r²SCAN predicts that the (11-20) surface of AgAuCuSn (P3m1) (8.4 Å film) (remark: doubtful: the k-mesh, or the interpolation on it, may be too coarse) has a DOS near E_F (about ±0.2 eV) of 0.300 states/eV per atom.
BLYP predicts that WNb (Cmmm) has a computed band gap of 0.00 eV.
In experiments on MgO (Fm-3m), the ionisation energy is 6.7 eV (MIES). HSE06 gives the (10-10) surface of h-MgO (P63/mmc) (12.2 Å film) an ionisation energy of 6.38 eV.
MACE-MPA-0 (machine-learned potential) gives Sn3SiC4 (P-43m) a mean atomic volume of 14.8 Å3/atom.
PBE0 predicts that a 2D sheet of C has a WF of 4.30 eV.
GGA-PBE predicts that Pd3Pb2As (R-3m) has a DOS near E_F (about ±0.4 eV) of 0.429 states/eV per atom.
When NbYO4 (M fergusonite (monoclinic), C2/c) is measured, the highest zone-centre phonon is 832 cm⁻¹ (Raman-active modes only, Raman spectroscopy). SevenNet-0 (machine-learned potential) predicts that NbYO4 (P21) (remark: without LO-TO splitting) has a maximum zone-center phonon frequency (no LO-TO splitting) of 733 cm-1.
LDA gives SnCuMn2 (100) (Ama2) (4.3 Å film) a DOS near E_F (about ±0.2 eV) of 1.006 states/eV per atom, a spin polarization near E_F of -51.64 % and a maximum local spin moment of 3.869 Bohr magnetons.